Simulation summary

[rev-vdW-DF2//r²SCAN+rVV10] TiN(100) (clean surface), reaction [C5H8O2]H* + RuO4 → [C5H8O2]ORuO2(OH)* at a full inhibitor layer of pivalic acid (bound by tBuCOOH → C5H9O2* + ½ H2; 3.9 per nm²), A = 1.78 nm² per cell (remark: not checked against measurements; an unconfirmed saddle; its electronic state is in doubt; the adsorbed precursor is ionized, so this holds only at about one per cell; the reference layer relaxed to a lower form): reaction barrier from the adsorbed state = 1.49 eV
[r²SCAN+rVV10] amorphous HfO2 with 6.7 OH per nm², 1-hexyne adsorbed, 1.19 nm² cell (remark: one patch of a glass that a learned potential made): difference in cell dipole moment, after minus before adsorption (positive if its positive end points outward) = 0.01 e Å, ZPVE contribution to the adsorption energy = 0.02 eV, ΔS_ads (harmonic, 250 °C, 1 bar) = -171 J/(mol K)
[r²SCAN + T-matrix and Boltzmann transport] 4H-SiC, substitutional Sn on the C site, 4H polytype, C(h) site, q = +1, 1 unpaired electron, no phonon-carrier scattering, directionally averaged (remark: this method missed its lab check on dopants that give free carriers; the defect's scattering is probably a little low; leaves out scattering by the defect's spin or reorientation; rough, as its electronic state depends on the k-points): defect density required to reduce the lattice thermal conductivity by 10% at room temperature = 9.8e+17 per cm³, defect density required to reduce the lattice thermal conductivity by 50% at room temperature = 2.4e+19 per cm³
[scalar-relativistic CCSD(T)] K–Ga pair (neutral atoms, isolated), lowest-energy electronic solution found, vs. two non-interacting atoms (remark: not checked against measurements): pair potential V(r) at r = 1.1 Å = 65.58 eV, pair potential V(r) at r = 1.2 Å = 44.63 eV, pair potential V(r) at r = 1.3 Å = 30.62 eV, pair potential V(r) at r = 1.4 Å = 21.27 eV, pair potential V(r) at r = 1.5 Å = 15.00 eV, pair potential V(r) at r = 1.6 Å = 10.73 eV
[rev-vdW-DF2//r²SCAN+rVV10] NH2/NH-terminated amorphous Si3N4 (4.3 NH2/nm², 4.3 NH/nm²), RuO4 adsorbed on a full inhibitor layer of 2,2,6,6-tetramethyl-3,5-heptanedione (enol) (bound by Hthd + NH2* → C11H19O2* + NH3; 1.7 per nm²), less one molecule per cell,, A = 1.16 nm² per cell (remark: not checked against measurements; one patch of a glass that a learned potential made; the reference layer relaxed to a lower form; the slab has a lower form): adsorption energy for molecular (undissociated) adsorption, negative if favorable = -0.67 eV
[scalar-relativistic r²SCAN] Zn–Nb pair (neutral atoms, isolated), different orbitals for different spins, lowest state found: total spin squared ⟨S²⟩ at an interatomic distance of 0.3 Å = 3.75, total spin squared ⟨S²⟩ at an interatomic distance of 0.35 Å = 3.75, total spin squared ⟨S²⟩ at an interatomic distance of 0.4 Å = 3.75, total spin squared ⟨S²⟩ at an interatomic distance of 0.45 Å = 0.76, total spin squared ⟨S²⟩ at an interatomic distance of 0.5 Å = 0.76, total spin squared ⟨S²⟩ at an interatomic distance of 0.6 Å = 3.77
[r²SCAN+rVV10] bare CoSi2(111), ending in a Si-Co-Si trilayer, C atom (in CH3Zn; bonded to 3 H and Zn) of reacted ZnMe2 (split into CH3Zn (on Co) and CH3 (on Si)), coverage 0.91 per nm² (remark: other products may be lower): carbon–hydrogen bond length = 1.09 Å, carbon–zinc bond length = 1.93 Å, perpendicular height above the outermost heavy atom of the adsorbate-free substrate = 3.7 Å
[r²SCAN ΔSCF] β-Ga2O3, missing O atom adjacent to substitutional C on the O site, charge +2, on the O site with 4 Ga at 1.87 to 2.08 Å and the O site with 3 Ga at 1.84 to 1.94 Å, atom: Ga with 4 O at 1.88 to 2.19 Å and 1 C at 1.97 Å, 2.0 Å from the defect (remark: such values missed their lab check, which had only other elements): gallium 2p core-electron binding energy minus its value at the same site in the defect-free lattice = 0.40 eV, Ga 2p binding energy minus its site-averaged value in the defect-free lattice = 0.36 eV, initial-state Ga 2p binding-energy shift with respect to the corresponding site in the pristine crystal = 0.71 eV, final-state term of the Ga 2p CLS (referenced to the equivalent site in the defect-free bulk) = -0.31 eV
[PBE0-D3(BJ)//ωB97X-D3(BJ)] gas-phase dissociative electron attachment e⁻ + ZnMe(OSiH3) → ZnMe⁻ + SiH3O (remark: not checked against measurements): thermochemical threshold Eth(0 K) = 3.74 eV
[HSE06 on r²SCAN geometries] InGaZnO4 (amorphous), O atom (bonded to 1 In, 1 Ga and 1 Zn at 1.81 to 2.10 Å), undefected host, quenched structure no. 7 (remark: such values missed their lab check; a learned potential made the glass; the sign means little, as η is near 1): ¹⁷O C_Q = -3.39 MHz
[r²SCAN+rVV10] monolayer NbOI2 in the NbOI2-type structure, lowest form kept from a search in a 1×1 cell, on the polar form's lattice, space group P2/m (remark: not checked against measurements; only roughly relaxed, and may have returned to the polar or another known form): E_rel (reference: polar structure) = 3.00 meV per 8-atom cell, magnitude of the electrostatic potential step across it = 0.000 V, separation of the two outermost atomic planes = 4.60 Å
[HSE06 hybrid DFT] Sb on B's site beside a vacancy of N in free-standing monolayer h-BN: stable charge state at midgap Fermi level = 0.00 e, highest accessible stable charge state q = 1 e, lowest stable charge state = -1 e
[HSE06-D3(BJ)//r²SCAN+rVV10 with a CCSD(T) cluster correction] Si(110) surface with each topmost Si atom bonded to one H atom, etch step (*Si)(*SiH)2Si(OH) + HF(g) → (*Si)(*SiH)SiF(OH) + *SiH2 (HF breaking the Si-Si chain bond), simulation cell of 1.25 nm² (remark: r2SCAN+rVV10 missed its lab check on barriers): activation energy Ea with respect to the adsorbed reactant state = 2.20 eV, ΔE‡ measured from the separated reactants = 1.81 eV, back-reaction barrier = 2.01 eV
[r²SCAN + Landauer transport] sulfur at the asymmetric (10 -6 -4 1)/(8 -6 -2 -9) grain boundary with 70° misorientation in hexagonal close-packed ruthenium, lowest-energy configuration from the search, coverage 7.94 nm⁻² (remark: this method missed its lab check on pure metals' clean boundaries; the solute changed the boundary's structure; a lower structure may exist): additional specific resistance due to the solute = 0.379 fΩ m², area-specific resistance = 1.14 fΩ m², mean electron reflectance with the (10 -6 -4 1) grain as the incident side = 61.9 %, mean electron reflectance with the (8 -6 -2 -9) grain as the incident side = 66.5 %, Landauer conductance divided by cross-sectional area = 0.5644 ×10¹⁵ S/m²
[HISS] Ge, Hg on a lattice site, spin magnetic moments of 1 and 0 μB in charge states -1 and -2, respectively: mass-weighted atomic displacement between the relaxed -1 and -2 charge states = 1.90 amu^½ Å, largest atom displacement on changing charge state, -1/-2 = 0.07 Å
[rev-vdW-DF2] reaction CHCHC* → C2H2* + C* on Ni/Si-terminated NiSi(010) (axes b < a < c) (remark: not checked against measurements): ΔE_rxn (species adsorbed separately) = 0.48 eV